Computed values

Within LDA, SrZrO3 perovskite ((111)-oriented film under -2% biaxial strain, space group P21/c, pseudocubic setting with a ≤ b ≤ c) (remark: the same calculation in PBEsol on the r2SCAN+rVV10 structure missed its lab check) is found to have an optical permittivity along a of 4.65, an optical permittivity along b of 4.68 and an optical permittivity along c of 4.68.
Within DLPNO-CCSD(T)/CBS//B3LYP-D4 plus ωB97M-V/SMD solvation with no outer waters, [In(H2O)6]^3+ + C2H6O2 <=> [In(C2H6O2)(H2O)5]^3+ + H2O (aqueous) (ligand, in any protonation state: ethylene glycol) (remark: the same calculation in ωB97M-V/SMD missed its lab check; the method's mean absolute error on like measurements is 9.5 log units) is found to have a log10 of the binding constant at 25 °C of -0.6.
Within HSE06, a Gd dopant on a Mo site (GdMo) in 2H-molybdenum disulphide (using elemental reference phases for the atomic chemical potentials) (remark: a hybrid suits this metal reservoir poorly; the guest's 4f shell is frozen; not checked against measurements) is found to have a formation energy with Fermi level at valence band top (charge -2) of 2.36 eV.
Within r2SCAN with HSE06 band edges, Er on Si's site in zinc-blende GeSi (F-43m) (remark: not converged with the cell's size; a charge may not be stable; this method missed its lab check; 4f levels left out) is found to have a transition level above valence band (+1/0) of 0.28 eV, a transition level below conduction band (+1/0) of 0.82 eV, a transition level above valence band (0/-1) of 0.48 eV and a transition level below conduction band (0/-1) of 0.61 eV.